DFT results

r²SCAN gives MoB4 in #166 a volume of 8.3 Å3/atom.
r2SCAN+U gives Ba2LaFe3O8 in P4/mmm a bulk modulus B of 140 GPa.
r2SCAN+rVV10 gives Be12MgC5N2 in #164 a ΔH_f of -0.53 eV/atom.
r²SCAN predicts that Co3NbTa2Si3 in #38 has a bulk modulus B of 230 GPa.
HSE06, as a correction to r2SCAN predicts that a (100) slab of SrSO4 in #14 (against: SiC) has an ionization energy (HSE06) of 8.65 eV and an EA (HSE06) of 0.64 eV.
r²SCAN gives Pb3CsO6 in #63 a theoretical density of 6.37 g/cm^3, a formation energy with respect to competing phases of 65 meV per atom, a cohesive energy of the solid of 3.71 eV/atom and an electronic density of states at the Fermi level N(E_F) of 0.12 per eV per atom.
r²SCAN predicts that Ga4SrO7 in #15 has a net magnetization of 0.00 μ_B/atom.
r²SCAN predicts that TaZr5Sb3 in #71 has an average surface energy γ_avg of the Wulff particle of 1.37 J/m^2, a surface area fraction of the dominant form on the equilibrium crystal shape of 50 %, an equilibrium crystal shape (ECS) flatness of 1.05, an elongation of the equilibrium crystal habit of 1.07, a sphericity of the equilibrium crystal shape of 0.91 and an E_form (5 nm NP) of -0.425 eV/atom.
r2SCAN+D4 predicts that Hf8Te7 in #107 has a theoretical density of 9.58 g/cm^3, a formation energy with respect to competing phases of 110 meV per atom and an electronic density of states at the Fermi level N(E_F) of 0.71 per eV per atom.
HSE06 predicts that Ti2K2O5 in #12 has a ΔH_f of -2.78 eV/atom.
r2SCAN+rVV10 predicts that Nb3VO6(SO4)4 in P2 has a ΔH_f of -2.03 eV/atom.
r²SCAN predicts that Re6Hf2Y in #194 has a volume of 17.6 Å3/atom.